Computed values

ZrN on 2.3 nm HfO2 and 0.7 nm SiO2, cap plane with 2 Al, oxygen plane with 3 vacant, contact plane with 4 vacant, second plane with 2 O / PBE / interfacial separation energy 6.17 J/m²
HfN/HfO₂ (1.8 nm)/SiO₂ (0.7 nm) with 1 N in the oxygen plane / PBEsol rigid separation / interfacial separation energy 5.43 J/m²
TiC/HfO₂ (1.8 nm)/SiO₂ (0.4 nm) gate stack with 1 Al in the cap plane, 2 N in the oxygen plane and 4 Al in the contact plane / PBE / interfacial separation energy 6.04 J/m²
NbN/HfO₂ (1.8 nm)/SiO₂ (1 nm) gate stack with 1 Sc in the cap plane, 3 N in the oxygen plane and 2 vacancies in the second plane / PBEsol / interfacial separation energy 6.82 J/m²
Sc3Si5 on Si, 1/3 In in plane 1, doped to 3 × 10²⁰ cm⁻³ / PBEsol / interfacial separation energy 2.79 J/m² / depth at which the Fermi level lies in the slab's own bands 0.00 eV
type-B CoSi₂/Si interface with 1/3 ML Al in plane 0 and a doping concentration of 3 × 10²⁰ cm⁻³ / PBE / interfacial separation energy 3.11 J/m² / depth at which the Fermi level lies in the slab's own bands 0.00 eV / log₁₀ ρ_c (n-type) -9.13 Ω cm² / log₁₀ ρ_c (p-type) -8.87 Ω cm²
TiN/HfO₂ (1.8 nm)/SiO₂ (0.4 nm) gate stack with 3 N in the oxygen plane and 2 Pt plus 2 Ru in the contact plane / PBE / interfacial separation energy 5.04 J/m²
WC/HfO₂ (2.3 nm)/SiO₂ (0.5 nm) with 3 N in the oxygen plane / PBE / interfacial separation energy 6.41 J/m²
type-B NiSi₂/Si interface with 1/3 ML Al in plane 1 and a doping concentration of 3 × 10²⁰ cm⁻³ / PBE / interfacial separation energy 2.15 J/m²
Σ5(210) symmetric tilt grain boundary of Cu doped with Y / PBE / interfacial separation energy 2.49 J/m² / energy of segregation -1.82 eV per solute / segregation energy of the most weakly bound segregant -1.82 eV / excess free volume per unit boundary area 1.09 Å